Calculated properties

aqueous oxidation of a corner Si(OH)-Si linkage in an H-terminated 10-atom Si cluster that represents the (111) surface, by H₂O₂ in the presence of NH₃, +3 explicit H2O, [preassociated etchant] = 1 M, stepwise oxidation
functional: PBE0-D3(BJ)/SMD//B3LYP-D4
remark: this method missed its lab check; the change with temperature is unreliable; rough, as its top isn't a saddle
per-bond log10 TST rate (rate in s⁻¹) for 1 M preassociated etchant at T = 80 °C: 1.2

Si–N bond cleavage in SiF₃-NHBH₂ (a cluster model of SiBN) by H₃PO₄ in aqueous solution, associative attack at 1 molar etchant, with 3 more water molecules included explicitly
functional: r2SCAN-D4/SMD//B3LYP-D4
remark: this method missed its lab check; the change with temperature is unreliable; ωB97M-V's Si-N barriers are far below those from measured etch rates
log₁₀(k_TST/s⁻¹) per bond (80 °C, [etchant] = 1 M): 3.7
log₁₀(k_TST/s⁻¹) per bond (160 °C, [etchant] = 1 M): 3.5